DFT results

Q: What does HSE06 ΔSCF on r²SCAN+rVV10 geometries give for an As atom (bonded to 3 H, and to Al of the surface) of intact adsorbed AsH3 on a-Al2O3 (7.2 F/nm²) (adsorbate coverage of 0.90 per nm²) (remark: its lab check passed, but had no case like this; one small patch, and a learned potential made the glass; the surface is metastable, as it has a lower form; its calibration, in a metal, may not carry over)?
A: The As 3d5/2 binding energy (referenced to the vacuum level of the adsorbate-free surface, calibrated to one measured line) is 50.14 eV.